DFT results

Compound; Space group; Theory; Remark; Result
tetragonal RuAu6Al; P4/mmm; MACE-MPA-0 (machine-learned potential); doubtful: it relaxed to a cell whose proportions differ from the given one's by over 8%; "VRH shear modulus G 22.14 GPa; Young's modulus E in the Hill approximation 62.97 GPa; C11 150.7 GPa; C12 128.1 GPa; C13 124.8 GPa; C33 158.6 GPa"
hexagonal BaZn2Si; P6_3/mmc; r²SCAN; -; "theoretical density 5.223 g/cm3; mean NN distance 2.771 Å; a-axis length 4.303 Å; lattice parameter c 11.74 Å; shortest interatomic distance involving Zn 2.581 Å"
hexagonal copper hydride; P6_3mc; HSE06; -; calculated E_g 1.58 eV
monoclinic Hf3TiTe8; C2/m; rev-vdW-DF2; -; density of states N(E) averaged over approximately E_F ± 0.4 eV 0.378 states/eV per atom